transition-state theory on ωB97M-V//r2SCAN+rVV10 gives the reaction O-[C3H9Si]* + Zr(NMe2)4 → O-Zr(NMe2)3* + [C3H9Si]NMe2 (Zr(NMe2)4 = tetrakis(dimethylamido)zirconium) at a full inhibitor layer of (dimethylamino)trimethylsilane (bound by SiMe3(NMe2) + H* → SiC3H9* + C2H7N; 2.8 per nm²) on amorphous SiO2 with 4.1 OH per nm² (1.45 nm² cell, gas at 10 Pa) (remark: not checked against measurements; one patch of a glass that a learned potential made; the slab has a lower form; with estimated vibrations) a log10 of the net rate per site in s⁻¹ at 150 °C, ignoring competing reactions of -22.9, a log10 of the net rate per site in s⁻¹ at 250 °C, ignoring competing reactions of -19.7 and a log10 of the net rate per site in s⁻¹ at 350 °C, ignoring competing reactions of -17.6.